* orthorhombic Ag₅Pt (Cmmm), fixed Rh₅Pt cell: PBEsol (remark: without LO-TO splitting) highest Γ-point phonon frequency 273 cm⁻¹
* tetragonal La₂PdZnAs₂O₂ (P4̄m2), [100] axis strained uniaxially by +0.8%: MACE-MPA-0 (machine-learned potential) (remark: without LO-TO splitting) highest Γ-point phonon frequency 395 cm⁻¹